| Crystal | System | Method | Remark | Isotropic ⁸⁹Y hyperfine coupling a [MHz] | Axial ⁸⁹Y hyperfine coupling b (A∥ = a + 2b) [MHz] |
|---|---|---|---|---|---|
| bixbyite yttrium oxide | Hf_Y–Vac_Y center, charge -1, spin 1/2, on the Y site with 6 O at a mean 2.28 Å and the Y site with 6 O at a mean 2.28 Å, about C1 symmetry, nucleus: Y with 6 O at 2.11 to 2.40 Å, 2.4 Å from the atom with the most spin | DD-PBE0 on HSE06 geometries | this charge is never the stable one; the isotropic part lacks core polarization | 5.14 | -0.68 |